Al6LuMn6 in #71
functional: DFT-PBE
lattice constant a: 5.100 Å
lattice constant b: 8.467 Å
lattice constant c: 8.624 Å

LaOPZn in #129
functional: DFT-PBE
calculated band gap: 0.64 eV
measured: band gap = 1.5 eV (approximate)

platinum in #225
functional: DFT-PBEsol
density of states within about 0.2 eV of the Fermi level: 1.888 states/eV per atom
mean Fermi velocity: 4.074 10⁵ m/s

ordered NaTa0.5Nb0.5O3 in #146, +1% biaxial strain in the (0001) plane
functional: DFT (r2SCAN)
calculated smallest direct gap: 3.171 eV

Ni8Pd3Pt in #12
functional: WC
calculated band gap: 0.00 eV

LiS2Sc in #187
functional: MACE-MPA-0 (machine-learned potential)
energy of formation: -1.60 eV per atom

HfZrO4, sheet, +2% uniaxial strain in its plane, at right angles to a shortest lattice vector
functional: DFT-PBEsol
transverse strain in the plane: -0.430 %

ordered Ga0.5Al0.5N in #160, +3% biaxial strain in the (0001) plane
functional: DFT (r2SCAN)
hole mass (harmonic mean over directions): 0.605 m_e
energy relative to the unstrained cell: 28.08 meV/atom
mean in-plane stress, positive in tension: 13.21 GPa

C2Co13Eu2Y in #191
functional: PBE+U
volume: 13.0 Å³ per atom

hcp rhenium, at 10 GPa
functional: DFT-PBE
density of states within about 0.2 eV of the Fermi level: 0.844 states/eV per atom
mean Fermi velocity: 5.536 10⁵ m/s

yttrium fluoride in #221
functional: PW91
mean electron mass: 0.66 electron masses

MgCd2O3 in P-3m1, +2% biaxial strain in the (0001) plane, other dimensions held
functional: DFT-PBE
mean distance to the nearest neighbour: 2.307 Å
shortest distance from Cd to its first shell of neighbours: 2.387 Å
longest distance from Cd to its first shell of neighbours: 2.413 Å

ordered Mo0.25W0.75Se1.5Te0.5, two-dimensional crystal, -1% uniaxial strain in its plane, at right angles to a shortest lattice vector
functional: HSE06@PBE
remark: doubtful
electron affinity: 3.07 eV

hcp nickel in #194
functional: MEAM (force field)
shear modulus (Hill average): 89.60 GPa
Young's modulus (Hill average): 231.6 GPa
energy relative to the fcc structure: 9.97 meV/atom
Poisson's ratio (Hill average): 0.292
longitudinal speed of sound in a polycrystal: 5.851 km/s
transverse speed of sound in a polycrystal: 3.170 km/s
measured: Ni (Fm-3m): longitudinal speed of sound = 5630 m/s (from measured elastic properties), transverse speed of sound = 2990 m/s, or 2.99 km/s; Ni (fcc, Fm-3m): shear modulus = 79 GPa (polycrystal), Young's modulus = 214 GPa; Ni (phase not stated): Poisson's ratio = 0.31 (298 K, typical handbook value, wrought metal)

ordered ZnS0.2Se0.8 in #160, +1% biaxial strain in the (0001) plane
functional: PET-MAD-S 1.6+D3(BJ) (machine-learned potential)
volume: 22.0 Å³ per atom

In4PbSn3 in #121
functional: RPBE
density of states within about 0.2 eV of the Fermi level: 0.581 states/eV per atom